{"compound": "wurtzite InN", "space_group": "P63mc", "system": "Re on In's site", "method": "hybrid DFT (HSE06)", "remark": "a further charge may be stable; this method missed its lab check", "highest stable charge q [e]": 4, "minimum stable charge q_min [e]": 0.00}
{"compound": "MgZn3Se4", "space_group": "P-43m", "system": "Gd_Zn center, ordered alloy", "method": "DD-RSH-CAM", "remark": "this method missed its lab check", "highest stable charge q [e]": 1, "minimum stable charge q_min [e]": 0.00}